Computed values

half-Heusler LiCdSb, (111) slab by r2SCAN+rVV10 (remark: may be polar) => surface energy 0.55 J/m2
Ni2ZrAl (space group Fm-3m) by PBEsol, quasi-harmonic to first order => mean linear thermal expansion at 300 K by PBEsol 11.6 10⁻⁶/K, mean linear thermal expansion from 300 to 1000 K by PBEsol 12.2 10⁻⁶/K, mean Grüneisen parameter at 300 K by PBEsol 2.01